DFT results

tungsten mononitride in Cm, no. 8 | DFT-r2SCAN | reflectance at 450 nm: 44 % | reflectance at 550 nm: 44 % | reflectance at 633 nm: 42 % | reflectance at 650 nm: 42 %
intermetallic ScZr2 in Cmcm, no. 63 | DFT-r2SCAN | reflectance at 450 nm: 59 % | reflectance at 550 nm: 60 % | reflectance at 633 nm: 59 % | reflectance at 650 nm: 59 %
TiTa14Nb in Cmmm | DFT-r2SCAN | reflectance at 450 nm: 42 % | reflectance at 550 nm: 35 % | reflectance at 633 nm: 56 % | reflectance at 650 nm: 62 %
intermetallic DyNiSn in Pnma, no. 62 | DFT-r2SCAN | reflectance at 450 nm: 43 % | reflectance at 550 nm: 42 % | reflectance at 633 nm: 48 % | reflectance at 650 nm: 49 %
intermetallic RbPtPb2 in Cmcm, no. 63 | DFT-r2SCAN | reflectance at 450 nm: 42 % | reflectance at 550 nm: 45 % | reflectance at 633 nm: 44 % | reflectance at 650 nm: 44 %
magnesium palladium platinum antimonide (MgPd4PtSb) in P4/mmm, no. 123 | DFT-r2SCAN | reflectance at 450 nm: 60 % | reflectance at 550 nm: 62 % | reflectance at 633 nm: 62 % | reflectance at 650 nm: 63 %
copper diselenide in Pa-3, no. 205 | DFT-r2SCAN | reflectance at 450 nm: 41 % | reflectance at 550 nm: 34 % | reflectance at 633 nm: 24 % | reflectance at 650 nm: 22 %
intermetallic Y2Sc in I4/mmm, no. 139 | DFT-r2SCAN | reflectance at 450 nm: 47 % | reflectance at 550 nm: 50 % | reflectance at 633 nm: 49 % | reflectance at 650 nm: 50 %
Sr4Pt in Pm-3m | DFT-r2SCAN | reflectance at 450 nm: 27 % | reflectance at 550 nm: 67 % | reflectance at 633 nm: 69 % | reflectance at 650 nm: 69 %
intermetallic VRh8Ga2 in C2/m, no. 12 | DFT-r2SCAN | reflectance at 450 nm: 70 % | reflectance at 550 nm: 71 % | reflectance at 633 nm: 72 % | reflectance at 650 nm: 72 %
intermetallic LaNi2Pt in R-3m, no. 166 | DFT-r2SCAN | reflectance at 450 nm: 49 % | reflectance at 550 nm: 51 % | reflectance at 633 nm: 53 % | reflectance at 650 nm: 54 %
magnesium ruthenium tin germanide (Mg2Ru2SnGe) in P4mm, no. 99 | DFT-r2SCAN | reflectance at 450 nm: 40 % | reflectance at 550 nm: 49 % | reflectance at 633 nm: 55 % | reflectance at 650 nm: 55 %
YScPTe in R3m | DFT-r2SCAN | reflectance at 450 nm: 34 % | reflectance at 550 nm: 31 % | reflectance at 633 nm: 39 % | reflectance at 650 nm: 39 %
calcium palladium boride (CaPd3B) in Cmcm, no. 63 | DFT-r2SCAN | reflectance at 450 nm: 50 % | reflectance at 550 nm: 57 % | reflectance at 633 nm: 54 % | reflectance at 650 nm: 53 %
Ca2MgCu3 in P63/mmc | DFT-r2SCAN | reflectance at 450 nm: 51 % | reflectance at 550 nm: 76 % | reflectance at 633 nm: 83 % | reflectance at 650 nm: 83 %
titanium molybdenum gallium carbide (Ti3MoGa2C2) in P3m1, no. 156 | DFT-r2SCAN | reflectance at 450 nm: 50 % | reflectance at 550 nm: 51 % | reflectance at 633 nm: 49 % | reflectance at 650 nm: 50 %
La8Ga2Ge in C2/m | DFT-r2SCAN | reflectance at 450 nm: 62 % | reflectance at 550 nm: 63 % | reflectance at 633 nm: 63 % | reflectance at 650 nm: 63 %
Sr2Ag4Sn3Ge in P-4m2 | DFT-r2SCAN | reflectance at 450 nm: 37 % | reflectance at 550 nm: 45 % | reflectance at 633 nm: 65 % | reflectance at 650 nm: 67 %
actinium americium nitride (AcAmN2) in R-3m, no. 166 | DFT-r2SCAN | reflectance at 450 nm: 28 % | reflectance at 550 nm: 33 % | reflectance at 633 nm: 28 % | reflectance at 650 nm: 27 %
intermetallic MgCu5Zn2 in Immm, no. 71 | DFT-r2SCAN | reflectance at 450 nm: 62 % | reflectance at 550 nm: 75 % | reflectance at 633 nm: 79 % | reflectance at 650 nm: 80 %
AgAu4Zn10 in R-3m | DFT-r2SCAN | reflectance at 450 nm: 64 % | reflectance at 550 nm: 78 % | reflectance at 633 nm: 78 % | reflectance at 650 nm: 80 %
intermetallic Sc3Pd2Ga9 in Immm, no. 71 | DFT-r2SCAN | reflectance at 450 nm: 57 % | reflectance at 550 nm: 60 % | reflectance at 633 nm: 63 % | reflectance at 650 nm: 62 %
Ag2ZnGaS4 in I-4 | DFT-r2SCAN | reflectance at 450 nm: 15 % | reflectance at 550 nm: 12 % | reflectance at 633 nm: 9 % | reflectance at 650 nm: 9 %
intermetallic SrCaPd2Zn2 in P-3m1, no. 164 | DFT-r2SCAN | reflectance at 450 nm: 55 % | reflectance at 550 nm: 64 % | reflectance at 633 nm: 60 % | reflectance at 650 nm: 59 %
iridium palladium boride (Ir4PdB4) in P-1, no. 2 | DFT-r2SCAN | reflectance at 450 nm: 43 % | reflectance at 550 nm: 46 % | reflectance at 633 nm: 47 % | reflectance at 650 nm: 47 %
beryllium aluminum boride (BeAlB) in F-43m, no. 216 | DFT-r2SCAN | reflectance at 450 nm: 39 % | reflectance at 550 nm: 35 % | reflectance at 633 nm: 33 % | reflectance at 650 nm: 33 %
yttrium niobium ruthenium silicide (Y2NbRu5Si2) in P4/mbm, no. 127 | DFT-r2SCAN | reflectance at 450 nm: 52 % | reflectance at 550 nm: 54 % | reflectance at 633 nm: 50 % | reflectance at 650 nm: 49 %
Sc2MgIn5 in Pbam | DFT-r2SCAN | reflectance at 450 nm: 59 % | reflectance at 550 nm: 67 % | reflectance at 633 nm: 71 % | reflectance at 650 nm: 70 %
LaCuZnAl2 in Imm2 | DFT-r2SCAN | reflectance at 450 nm: 55 % | reflectance at 550 nm: 56 % | reflectance at 633 nm: 56 % | reflectance at 650 nm: 55 %
intermetallic HfZrRuIr in F-43m, no. 216 | DFT-r2SCAN | reflectance at 450 nm: 44 % | reflectance at 550 nm: 45 % | reflectance at 633 nm: 43 % | reflectance at 650 nm: 43 %
intermetallic Sc6Ir5Cu in Immm, no. 71 | DFT-r2SCAN | reflectance at 450 nm: 32 % | reflectance at 550 nm: 50 % | reflectance at 633 nm: 60 % | reflectance at 650 nm: 62 %
intermetallic Ba2InBi2 in P4/mbm, no. 127 | r2SCAN+rVV10 | reflectance at 450 nm: 45 % | reflectance at 550 nm: 42 % | reflectance at 633 nm: 40 % | reflectance at 650 nm: 41 %